| Formula | Symmetry | System | Functional | Remark | Average distance between Se and its 6 nearest neighbours [Å] |
|---|---|---|---|---|---|
| MnPtTeSe | Pmma | 1 + 1 superlattice | DFT (PBEsol) | not the ground state | 2.729 |